DFT results

According to DFT (LDA), the (11-20) surface of CuPt-ordered GaAlAs2 [R3m] (16.0 Å film) (remark: doubtful: it includes the strain energy of another functional's geometry) has a surface energy per unit area of 0.9 J/m².
According to DFT-PBE, a tetragonal CdZn2S3(100) slab [No. 119] (film thickness 7.9 Å) has a surface energy per unit area of 0.4 J/m².
According to rSCAN, an orthorhombic Cd2Hg2ZnS5(100) slab [No. 44] (film thickness 6.1 Å) (remark: doubtful: it includes the strain energy of another functional's geometry) has a surface energy per unit area of 0.4 J/m².
At the WC level, a tetragonal Cu4TiS4(001) slab [No. 121] (film thickness 5.2 Å) (remark: doubtful: it includes the strain energy of another functional's geometry) shows a surface energy per unit area of 0.5 J/m².
According to PBEsol+D3(BJ), an orthorhombic ordered CdS0.5Se0.5(010) slab [No. 26] (film thickness 7.3 Å) (remark: doubtful: it includes the strain energy of another functional's geometry) has a surface energy per unit area of 0.6 J/m².
At the DFT-PBEsol level, a trigonal AuCuSb2(10-10) slab [No. 164] (film thickness 15.1 Å) (remark: doubtful: it includes the strain energy of another functional's geometry) shows a surface energy per unit area of 0.6 J/m².
At the DFT (LDA) level, the (110) surface of TiCoNiAl [P4mm] (8.3 Å film) (remark: doubtful: it includes the strain energy of another functional's geometry) shows a surface energy per unit area of 1.9 J/m².
According to DFT (LDA), the (100) surface of RuPd2NiGe2 [P4/nmm] (7.3 Å film) (remark: doubtful: it includes the strain energy of another functional's geometry) has a surface energy per unit area of 1.7 J/m².
At the PET-OMAD-S (machine-learned potential) level, a trigonal ordered CdSe0.5Te0.5(11-20) slab [No. 156] (film thickness 9.1 Å) shows a surface energy per unit area of 0.2 J/m².
According to DFT-PBEsol, the (110) surface of CsCl-type RuSi [Pm-3m] (8.2 Å film) has a surface energy per unit area of 1.9 J/m².
According to DFT-PBE, a tetragonal BiCuSeO(100) slab [No. 129] (film thickness 5.9 Å) has a surface energy per unit area of 0.5 J/m².
According to DFT-PBE, a B1 YN(110) slab (film thickness 8.7 Å) has a surface energy per unit area of 2.3 J/m².
At the DFT-PBE level, a hexagonal Na2LiSn(10-10) slab [No. 194] (film thickness 13.0 Å) shows a surface energy per unit area of 0.5 J/m².
According to MACE-MPA-0+D3(BJ) (machine-learned potential), a rhombohedral Mg2CdZnO4(11-20) slab [No. 160] (film thickness 4.7 Å) has a surface energy per unit area of 1.8 J/m².
At the MS2 level, the (100) surface of HfO2 [P42/nmc] (5.3 Å film) (remark: doubtful: it includes the strain energy of another functional's geometry) shows a surface energy per unit area of 1.9 J/m².
At the DFT-PBE level, the (0001) surface of SrCd2As2 [P-3m1] (14.7 Å film) shows a surface energy per unit area of 0.4 J/m².
At the DFT-r2SCAN level, the (001) surface of moganite (SiO2) (film thickness 13.7 Å) shows a surface energy per unit area of 2.4 J/m². Measurements on SiO2 (amorphous) find a mean surface energy of 0.259 J/m² (296 K, heat of solution).
According to DFT-PBEsol, a trigonal In2GaTe2Se(11-20) slab [No. 156] (film thickness 6.3 Å) has a surface energy per unit area of 0.4 J/m².
According to PW91, a C40 MoSi2(0001) slab (film thickness 6.6 Å) (remark: doubtful: it includes the strain energy of another functional's geometry) has a surface energy per unit area of 2.0 J/m².
At the SevenNet-l3i5 (machine-learned potential) level, a beta-NaFeO2-type MgSiN2(100) slab (film thickness 8.0 Å) shows a surface energy per unit area of 1.9 J/m².
According to PET-OMat-S (machine-learned potential), the (110) surface of L10 NiFe [P4/mmm] (7.1 Å film) has a surface energy per unit area of 2.5 J/m².
At the DFT-PBE level, the (11-20) surface of delafossite PdCoO2 [R-3m] (5.6 Å film) (remark: doubtful: it includes the strain energy of another functional's geometry) shows a surface energy per unit area of 1.5 J/m².
According to DFT (LDA), an E-phase TiNiSi(001) slab (film thickness 3.5 Å) (remark: doubtful: it includes the strain energy of another functional's geometry) has a surface energy per unit area of 2.8 J/m².
At the DFT-PBEsol level, an orthorhombic IrGe(010) slab [No. 62] (film thickness 5.3 Å) shows a surface energy per unit area of 1.9 J/m².